## Co3AuSb12 (R-3)
r2SCAN+rVV10 results
calculated band gap with SOC: 0.00 eV

## C10H7Cl2NO (P-1)
r2SCAN+rVV10 shifted to the HSE06 gap results
refractive index n for 589 nm light polarised nearly normal to the b–c plane: 1.57
principal refractive index at 589 nm (axis inclined 20° to c): 2.02
RI at 589 nm (vibration direction 46° from b): 2.29